Calculated properties

InPt₃Mg₄ in P4/mmm by PET-OMat-S (machine-learned potential) → E_f -0.66 eV/atom